Calculated properties

| crystal | functional | remark | κAF(300 K) [W/(m K)] | thermal diffusivity coefficient at 300 K [mm²/s] |
|---|---|---|---|---|
| Ta-La-O glass (cation ratio Ta:La = 76:24) | r2SCAN+rVV10 | a learned potential made the glass; this method failed its lab check; its conductivities tend to be low | 0.674 | 0.305 |
| zirconium scandium strontium oxide glass (Zr0.57Sc0.35Sr0.08O1.745) | r2SCAN+rVV10 | a learned potential made the glass; this method failed its lab check; its conductivities tend to be low | 1.02 | 0.409 |
| Si-P-O glass (cation ratio Si:P = 88:12) | r2SCAN+rVV10 | a learned potential made the glass; this method failed its lab check; its conductivities tend to be low | 0.940 | 0.553 |
| amorphous Al61Mg17B14Ti8 oxide | r2SCAN+rVV10 | a learned potential made the glass; this method failed its lab check; its conductivities tend to be low | 1.29 | 0.526 |
| Te-Ge-Se glass (33 at.% Ge and 28 at.% Se, balance Te) | r2SCAN+rVV10 | a learned potential made the glass; this method failed its lab check; its conductivities tend to be low | 0.138 | 0.111 |
| Si0.165C0.835:H glass (15 at.% H, density 2.812 g/cm³) | r2SCAN+rVV10 | a learned potential made the glass; the glass is under strong stress; this method failed its lab check; its conductivities tend to be low | 1.33 | 0.626 |
| amorphous Zr64Lu18La13Hf5 oxide | r2SCAN+rVV10 | a learned potential made the glass; this method failed its lab check; its conductivities tend to be low | 0.858 | 0.358 |
| amorphous Hf73Al27 oxynitride with 17% N | r2SCAN+rVV10 | a learned potential made the glass; this method failed its lab check; its conductivities tend to be low | 0.841 | 0.329 |